Calculated properties

Within HSE, BaSWO6 (No. 143) is found to have a calculated E_gap of 4.60 eV.
Within r2SCANh, InGa3PSb3 (Pmm2) is found to have a calculated E_gap of 0.63 eV.
KNaTa2O6 (No. 225) (biaxial ε_∥ = -3%, (001) plane) was studied in B1WC, where its calculated smallest valence-to-conduction band gap at the same k-point equals 3.570 eV.
Within r²SCAN, LuSc3S4F4 (I4mm) is found to have a CBM effective mass of 0.49 mₑ.
Within GGA-PBEsol, Au2HgSiTe4 (No. 121) is found to have a lowest optical-branch frequency at the BZ center (negative for an imaginary mode) of 16.50 1/cm.
Zn2CdS2Se (No. 36) was studied in GGA-PBEsol, where its calculated smallest valence-to-conduction band gap at the same k-point equals 1.426 eV.
Within GGA-PBEsol, Ir6PbGe5 (R32) is found to have a compression modulus of 189 GPa.
Within MACE-MPA-0+D3(BJ) (machine-learned potential), CsCuSe (No. 63) (-1.2% [100] uniaxial strain) is found to have a lowest optical-branch frequency at the BZ center (negative for an imaginary mode) of 25.15 1/cm.
Within GGA-PBEsol, Sr2IrH5 (No. 107) (remark: doubtful) is found to have an orientationally averaged electronic relative permittivity ε_r,∞ of 7.875 and a static refractive index n(0) averaged over directions of 2.806.
Within HISS, PdAu7 (No. 225) (remark: without LO-TO splitting) is found to have a maximum zone-center phonon frequency (no LO-TO splitting) of 159 1/cm.
ZrAuZn (No. 107) was studied in DFT-LDA, where its average volume per atom equals 16.9 Å³/atom.
Within GGA-PBEsol, AuGeP (R3m) is found to have an average volume per atom of 21.3 Å³/atom.